Simulation summary

DFT-PBEsol predicts that the (11-20) surface of Zr10Ga6N (space group P-31m) (8.1 Å film) has a N(E) within ~0.2 eV of EF of 1.013 states/eV per atom.

MS-PBEl gives V(Pb)^{0} (site 2 of 6) in Pb6SnS3Se4 (space group P1) (28 atoms per supercell) a theoretical widest gap in the density of states around EF of 0.457 eV and a theoretical energy of the lowest unoccupied state relative to the highest occupied state of 0.457 eV.

PBEsol+DMFT gives CoCuAl2 (space group Cmme) a long-time d-shell moment in the paramagnet (maximum over sites) of 0.066 μB, a highest instantaneous on-site magnetic moment of the d electrons of 1.326 μB and an effective mass enhancement of 1.217.

r2SCAN+SOC gives IrSnS4 (space group C2/m) a theoretical bandgap of 0.00 eV.

SevenNet-l3i5 (machine-learned potential) predicts that Cr4AlGeC2 (space group P-6m2) has an average volume per atom of 11.1 Å^3/atom.

TASK gives a 2D form of CdI2 (space group P-3m1) (1 ML) an ionization potential of 6.81 eV.

DFT-r2SCAN predicts that a (100)-oriented surface of Sr2RuCuO6 (space group I4/m) (film thickness 7.9 Å) (remark: doubtful) has an E_vac − EF of 5.41 eV.

OFR2 gives a (11-20)-oriented surface of RbLiGeF6 (space group P312) (film thickness 10.4 Å) an E_vac − E_CBM of 3.16 eV.

DFT-PBEsol gives SrSnS3 (space group R-3) a me* of 0.28 mₑ.

DFT-HSE06 predicts that a (010)-oriented surface of Ni2Cu (space group C2/c) (film thickness 8.6 Å) (remark: doubtful) has an E_vac − EF of 4.55 eV.

HISS gives Ta5VC3 (space group P3m1) a N(E) within ~0.4 eV of EF of 0.243 states/eV per atom.

DFT-PBEsol gives a neutral Ti vacancy (site 1 of 2) in Ti2NbSn (space group Ama2) (32-atom cell) a N(E) within ~0.4 eV of EF of 1.276 states/eV per atom.

DFT-PBEsol gives TaW4N5 (space group Cm) a N(E) within ~0.4 eV of EF of 0.446 states/eV per atom.

DFT (LDA) gives P(O) (site 1 of 4) in PbB4O7 (space group Pmn21) (1 in every 28 substituted) (remark: doubtful: differences from other cells or methods may come from unequal k-meshes, smearings or other settings) a largest local spin magnetic moment μ_spin of 0.794 μB.

HISS gives the (11-20) surface of InGaO2 (space group R-3m) (4.5 Å film) a theoretical bandgap of 0.20 eV.

rev-vdW-DF2 gives Nb2MoS5Se (space group Cm) (remark: doubtful: it includes the strain energy of another functional's geometry) an enthalpy of formation of -1.08 eV atom⁻¹.